Task: estimate the MACE-MPA-0+D3(BJ) (machine-learned potential) result for rhombohedral ordered Mg0.25Hg0.25Zn0.5Te [R3m].
Answer: elastic constant C44 12.42 GPa, Poisson's ratio (Hill average) 0.352, longitudinal speed of sound in a polycrystal 3.392 km/s, transverse speed of sound in a polycrystal 1.621 km/s and elastic Debye temperature 172.2 K

Q: What does BEEF-vdW give for tetragonal CoCu3 [P4/nmm] (remark: doubtful: it includes the strain energy of another functional's geometry)?
A: The formation energy is 0.1 eV/atom.

Task: estimate the DFT-r2SCAN result for CsRbLi2Cd2Te4 [C222].
Answer: volume 34 Å³/atom

Q: What does DFT-PBEsol give for monoclinic WV2O6 [C2] (spin-polarized, FM)?
A: The formation energy is -2.1 eV/atom.

Task: estimate the DFT-r2SCAN result for tetragonal Sc2ZrPd [P4/mmm] (under biaxial strain of +0.5% in the (001) plane).
Answer: volume 21 Å³/atom

Task: estimate the r2SCAN+rVV10 result for trigonal Sn3SSe3Te2 [P3m1] (P3m1 ordered phase, 0% dissimilar pairs).
Answer: calculated band gap 0.0 eV

Q: What does TASK give for orthorhombic VNb2Cr2N5 [Imm2]?
A: The calculated band gap is 0.0 eV.

Task: estimate the DFT-PBEsol result for rhombohedral B7As3Sb4 [R3] (under biaxial strain of -3.6% in the (0001) plane).
Answer: volume 15 Å³/atom

Task: estimate the PBEsol+D3(BJ) result for triclinic C14H4S12 [P-1].
Answer: calculated smallest direct gap 1.210 eV

Q: What does DFT-r2SCAN give for TiNbCo6 [Fm-3m]?
A: The Poisson's ratio (Hill average) is 0.265, the longitudinal speed of sound in a polycrystal is 6.918 km/s, the transverse speed of sound in a polycrystal is 3.913 km/s and the elastic Debye temperature is 575.7 K.

Task: estimate the DFT-PBEsol result for K4Ca4AsP3 [Amm2].
Answer: energy relative to the I4mm order -0.044 meV/atom

Q: What does DFT-PBEsol give for monoclinic ordered Ti0.5Zr0.5O2 [C2/m] (under uniaxial strain of -1.5% in the [001] direction) (remark: doubtful)?
A: The electron effective mass is 3.65 m_e.